{"formula": "C10H9N3O2", "sg": "P21", "xc": "r²SCAN+rVV10", "energy separation between the two highest valence bands [eV]": 0.00}
{"formula": "SrWN3", "sg": "P1", "xc": "r²SCAN", "energy separation between the two highest valence bands [eV]": 0.52}
{"formula": "LiZnVO4", "sg": "Imma", "xc": "r²SCAN", "energy separation between the two highest valence bands [eV]": 0.09}
{"formula": "CeNI", "sg": "P4/nmm", "xc": "r²SCAN+rVV10", "energy separation between the two highest valence bands [eV]": 0.00}
{"formula": "C12H15NO2", "sg": "P21", "xc": "r²SCAN+rVV10", "energy separation between the two highest valence bands [eV]": 0.00}
{"formula": "NaSm3Ti2Sb2O14", "sg": "C2/m", "xc": "r²SCAN", "energy separation between the two highest valence bands [eV]": 0.00}
{"formula": "Sr2CaSb2", "sg": "P-3m1", "xc": "r²SCAN+rVV10", "energy separation between the two highest valence bands [eV]": 1.15}
{"formula": "PbErCuS3", "sg": "Cmcm", "xc": "r²SCAN", "energy separation between the two highest valence bands [eV]": 0.00}